First-principles data

| Crystal | Case | Functional | Remark | Result |
|---|---|---|---|---|
| H-terminated Si(110) (apart from the reaction site) | band of the Si-H stretch of SiH bonded to three Si (2 modes per cell) at the reacting site before the step SiH2Cl2(g) → SiH2Cl* + Cl* (at two bonded surface atoms (bare Si and bare Si)), supercell cross-section 1.3 nm² | r2SCAN+rVV10 | not checked against measurements; this method's intensities are noisy on Si and Ge, and weak ones by twofold or more | per-cell infrared absorption intensity for light polarized normal to the surface 19 km/mol |
| NH2-terminated α-cristobalite SiO2(101) (4.9 NH2/nm²) | band of the wag of NH2 bonded to Si (mixed with the Si-N stretch of NH2 bonded to Si; 2 modes per cell) at the reacting site after the step N-H* + HfCl4 → N-HfCl3* + HCl, supercell cross-section 1.6 nm² | DFT (PBEsol) | not checked against measurements; one of several forms of this termination; the product may have lower forms; less sure, as it couples to atoms that were held; rough, from few k-points | IR intensity per cell summed over both in-plane directions 850 km/mol |
| hydroxylated alpha-Al2O3 (0001) carrying 15.3 × 10¹⁴ bridging OH/cm² | band of the Mo-O stretch of O bonded to Al and Mo (one mode per cell) at the reacting site before the step O-H* + O-MoF5* → (O)2MoF4* + HF (earlier: MoF6 binds at O-H and loses F as HF), supercell cross-section 1.4 nm² | r2SCAN+rVV10 | not checked against measurements | per-cell infrared absorption intensity for light polarized normal to the surface 160 km/mol |
| Si3N4 (amorphous, surface NH2: 4.3 nm⁻², surface NH: 4.3 nm⁻²) | band of the symmetric N-H stretch of NH2 bonded to Si (3 modes per cell), supercell cross-section 1.2 nm² | r2SCAN+rVV10 | not checked against measurements; one small patch, and a learned potential made the glass | per-cell infrared absorption intensity for light polarized normal to the surface 7.4 km/mol |
| AlN(10-10), with one NH2 on each top Al and one H on each top N | band of the rock of NH2 bonded to Al (6 modes per cell), 0.9 nm² cell | DFT (PBEsol) | not checked against measurements; rough, from few k-points | IR intensity per cell summed over both in-plane directions 370 km/mol |